Computed values

Crystal & System & Functional & Remark & Result \\
\hline
monoclinic HfO2 & Ca–Si defect pair (Ca_Hf–Si_Hf), charge -1, spin 1/2, about C1 symmetry, nucleus: O with 1 Si at 1.83 Å and 2 Hf at 2.12 Å, 2.48 Å from the atom with the most spin & DD-PBE0 on HSE06 geometries & this charge is never the stable one & ¹⁷O Fermi contact term -2.90 MHz; A_dip(¹⁷O) (A∥ = A_iso + 2A_dip) -3.35 MHz; ¹⁷O nuclear quadrupole coupling e²Qq/h -2.83 MHz; local spin population from Voronoi analysis 0.017 electrons \\
TiN(111) with a complete NH monolayer at the would-be N positions & C atom (bonded to 3 H and Al; one of 3 alike) of intact adsorbed AlMe3, coverage 1.08 × 10¹⁴ cm⁻² & r2SCAN on r2SCAN+rVV10 geometries & an idealized termination; the hole is probably overscreened in this small cell & Bader charge on C in the core-hole state, including the charge of the hole -1.32 e; change in adsorbate Bader electron population from the ground state to the core-hole state (overestimates electron transfer) 0.21 \\
gaseous CH3Cl & name: chloromethane & binary-encounter-Bethe (BEB) theory on G0W0 levels//ωB97X-D3(BJ) & not checked against measurements & Maxwellian EII rate coefficient at kT_e = 2 eV 1.1e-16 m³/s; Maxwellian EII rate coefficient at kT_e = 3 eV 1.1e-15 m³/s; Maxwellian EII rate coefficient at kT_e = 5 eV 8.1e-15 m³/s; Maxwellian EII rate coefficient at kT_e = 10 eV 4.5e-14 m³/s \\
CCHCHCHCHC(ads) → CCHCHCCHC(ads) + H(ads) on tetragonal MoSi2(110) (Mo/Si termination) & - & rev-vdW-DF2 & not checked against measurements & ΔrE for separately adsorbed species 0.17 eV \\